DFT results

Q: What does r2SCAN on HSE06 geometries give for interstitial Si in beta-Si3N4 (space group P63/m) (charge +3, spin 1/2, about Cs symmetry, nucleus: Si with 4 N at 1.64 to 1.81 Å and 2 Si at 2.44 to 2.46 Å, part of the defect, 2.46 Å from the atom with the most spin)?
A: The net spin on the atom (in its Voronoi cell) is 0.004 electrons.

Q: What does r2SCAN on HSE06 geometries give for Co in an interstitial position (Co_i) in 4H-silicon carbide (space group P6_3mc) (4H polytype, charge 0, spin 1/2, about Cs symmetry, nucleus: C with 4 Si at 1.81 to 1.95 Å and 1 Co at 1.98 Å, 1.98 Å from the atom with the most spin) (remark: this charge is never the stable one)?
A: The net spin on the atom (in its Voronoi cell) is 0.017 electrons.

Q: What does r2SCAN on HSE06 geometries give for a substitutional Zn dopant paired with a substitutional Ge dopant (Zn_Si–Ge_Si) in diamond cubic silicon (space group Fd-3m) (charge 0, spin 1, about Cs symmetry, nucleus: Si with 4 Si at 2.36 Å, 3.83 Å from the atom with the most spin, mean of 2 alike) (remark: the ground state is unsure)?
A: The net spin on the atom (in its Voronoi cell) is 0.034 electrons.

Task: estimate the HSE06 result for an oxygen divacancy (V_O–V_O) in monoclinic hafnia (charge +1, spin 1/2, on the O site with 4 Hf at a mean 2.20 Å and the O site with 3 Hf at a mean 2.08 Å, about C1 symmetry, nucleus: Hf with 6 O at 2.03 to 2.22 Å, with the most spin).
Answer: net spin on the atom (in its Voronoi cell) 0.227 electrons, net s spin on the atom (in its PAW sphere) 0.004 electrons, net p spin on the atom (in its PAW sphere) 0.007 electrons and net d spin on the atom (in its PAW sphere) 0.090 electrons

Task: estimate the DD-PBE0 on HSE06 geometries result for As on Si's site in α-quartz SiO2 (space group P3221) (charge 0, spin 1/2, about C2 symmetry, nucleus: Si with 4 O at 1.61 to 1.62 Å, 3.09 Å from the atom with the most spin, mean of 2 alike) (remark: this charge is never the stable one).
Answer: net spin on the atom (in its Voronoi cell) 0.003 electrons